Calculated properties

Formula & Space group & Case & Theory & Remark & Result \\
\hline
Sr2FeSbO6 & C2/m & - & r2SCAN+rVV10 & or more & heaviest principal electron mass 50 mₑ; effective hole mass mh* along the direction of largest mass 50 mₑ \\
Sb2OS2 & P4/nmm & - & HSE06+D3 & - & calculated bandgap 0.4 eV \\
iron niobium sulfide FeNb4S8 & P6_3/mmc & - & r2SCAN & - & heat of formation -1.2 eV atom⁻¹ \\
hexagonal NiSb & - & - & r2SCAN & - & DFT-r2SCAN adsorption energy of atomic oxygen 1.23 eV; DFT-r2SCAN adsorption energy of atomic carbon 3.69 eV; r2SCAN adsorption energy of C relative to that of O 2.46 eV \\
Zr2CoCuSn2 intermetallic & P-4m2 & - & PBEsol & - & calculated lowest direct bandgap 0.32 eV \\
GeSe2 & Fdd2 & (001) surface & r2SCAN+rVV10 & - & surface energy γ 0.3 J m⁻² \\
Sc2GeSe & R-3m & neutral Se vacancy (V_Se), Se-rich & r2SCAN & - & formation energy 4.6 eV \\
magnesium tin carbide Mg32SnC15 & Im-3m & - & HSE06 & - & calculated bandgap 0.8 eV \\